Simulation summary

DFT (LDA) gives a two-dimensional (2D) nanosheet of BiSbSeTe2 (C2/m) (1 layer) a calculated E_gap of 0.77 eV.

vdW-DF gives a wolframite-type zinc tungstate(001) slab (10.0 Å film) a conduction band minimum below the vacuum level of 4.48 eV.

DFT (PBEsol) predicts that a two-dimensional (2D) nanosheet of BC15 (close pair) has a valence band maximum below the vacuum level of 5.29 eV.

GLLB-SC gives a Ti2CO2(100) slab (I-4m2) (9.8 Å film) a calculated smallest valence-to-conduction band gap at the same k-point of 0.795 eV.

DFT (PBE) predicts that Ta substituting for W in WMoO6 (P4mm) (1 in 4) has a cell length a of 5.352 Å, a unit cell dimension c of 4.067 Å, a mean dopant-site bond length (CN = 5) of 1.948 Å and a volume change per atom of 0.781 %.

DFT (PBEsol) predicts that a (100)-oriented surface of manganese selenite (MnSeO3) (Pnma) (9.0 Å film) (remark: not the ground state) has a magnetization M of 1.00 μB per atom.

PET-MAD-S 1.6 (machine-learned potential) predicts that AuPb2Sn2 (Aea2) has an E_form of -0.02 eV atom⁻¹.

DFT (r2SCAN) predicts that the neutral Sc vacancy (VSc) in YScAlN3 (P3m1) (24-atom cell, from the pure elements) (remark: doubtful: it includes the strain energy of another functional's geometry) has a formation energy E_f of 9.98 eV.

SCAN predicts that Al2AsSb (Cm) has a cell volume per atom of 26.0 A^3/atom.

DFT (PBEsol) predicts that a neutral C interstitial (C_i) in CSi3 (P3m1) (36-atom cell) has a D(E) averaged from about 0.4 eV below to about 0.4 eV above E_F of 0.229 states/eV per atom.

HSE06@PBE predicts that a GeSi2(001) slab (C2/m) (3.8 Å film, hydrogen-capped) has a conduction band minimum below the vacuum level of 2.69 eV.

SCAN gives Sn3Si5 (Cm) a cell volume per atom of 25.0 A^3/atom.